r2SCAN+rVV10 run on Ba2AcAg5Se6 (C2/m) finished: energy above hull = 0.0 meV/atom, cohesive energy = 4.09 eV/atom, density = 6.79 g/cm³, formation energy with spin-orbit coupling = -1.203 eV/atom
r2SCAN shifted to the HSE06 gap run on Ca2TaN3 (Cmc21) finished: refractive index at 589 nm (along a) = 2.36, refractive index at 589 nm (along b) = 2.30, refractive index at 589 nm (along c) = 2.30
r²SCAN run on Mg3TeO6 (P21/c) finished: electrons per atom (filled shells, Te 5s) = 0.6, band centre from the valence band top (filled shells, Te 5s) = -8.92 eV, electrons per atom (filled shells, Te 5p) = 1.2, band centre from the valence band top (filled shells, Te 5p) = -5.07 eV, electrons per atom (filled shells, O 2p) = 5.3, band centre from the valence band top (filled shells, O 2p) = -2.05 eV
HSE run on BaPb2GeCl8 (P2/m) finished: calculated least direct gap = 4.37 eV, calculated band gap with spin-orbit coupling = 3.77 eV, calculated least direct gap with spin-orbit coupling = 3.86 eV
r2SCAN+rVV10 run on C11H6O3 (C2/c) finished: energy above hull = 274 meV/atom, cohesive energy = 5.57 eV/atom, density = 1.55 g/cm³
r²SCAN run on Co2AlB2 (Cmmm) finished: interband ε2 (0.5 eV) = 54, interband ε2 (0.75 eV) = 36, interband ε2 (1 eV) = 23, interband ε2 (1.25 eV) = 17, interband ε2 (1.5 eV) = 15, interband ε2 (2 eV) = 11
r²SCAN run on BaMgAgAs2 (I-4m2) finished: nearest neighbours (Ag–As) = 2.69 Å, nearest neighbours (Mg–As) = 2.69 Å, nearest neighbours (Ba–As) = 3.49 Å
r²SCAN run on Sc6P5 (C2/m) finished: states at the Fermi level = 0.25 per eV per atom
r²SCAN run on Sr2TaN3 (C2/c) finished: electron density of states mass = 3.4 m_e, effective density of conduction states at 300 K = 1.6e+20 per cm³, distance to the next conduction band = 0.00 eV, hole mass = 2.5 m_e, hole density of states mass = 3.8 m_e, effective density of valence states at 300 K = 1.9e+20 per cm³
r²SCAN run on Sc2Ag2In (P4/mbm) finished: field gradient Vzz (Sc) = -2.20 ×10²¹ V/m², field gradient's asymmetry (Sc) = 0.94, quadrupole coupling size (Sc) = 11.7 MHz, highest NQR line (Sc) = 2.27 MHz, field gradient Vzz (Ag) = -6.04 ×10²¹ V/m², field gradient's asymmetry (Ag) = 0.72
r2SCAN+U run on Bi4Al7CrO18 (P2) finished: electron density of states mass = 0.49 m_e, effective density of conduction states at 300 K = 8.7e+18 per cm³, distance to the next conduction band of its spin = 0.81 eV, distance to the conduction bottom of the other spin = 0.02 eV, hole mass = 8.0 m_e, hole density of states mass = 4.3 m_e
r²SCAN run on ScZrZn2 (P4/mmm) finished: absorption of a small sphere in water (400 to 700 nm) = 14 μm²/μm³, absorption of a small sphere in water (700 to 1350 nm) = 4.6 μm²/μm³
r²SCAN run on Mg3RhSn (Cmcm) finished: interband ε2 (0.5 eV) = 47, interband ε2 (0.75 eV) = 29, interband ε2 (1 eV) = 27, interband ε2 (1.25 eV) = 23, interband ε2 (1.5 eV) = 19, interband ε2 (2 eV) = 17
r²SCAN run on LaIn6Bi (Cmmm) finished: mean Bader charge (La) = 1.29 e, mean Bader charge (In) = -0.13 e, mean Bader charge (Bi) = -0.48 e
r²SCAN run on TaVMn2 (P4/mmm) finished: absorption of a small sphere in water (400 to 700 nm) = 6.9 μm²/μm³, absorption of a small sphere in water (700 to 1350 nm) = 2.0 μm²/μm³
r²SCAN run on ZnS (P3m1) finished: elastic constant (C11) = 129 GPa, elastic constant (C12) = 60.0 GPa, elastic constant (C13) = 45.1 GPa, elastic constant (C33) = 147 GPa, elastic constant (C44) = 30.7 GPa, elastic constant (C14) = 0.0 GPa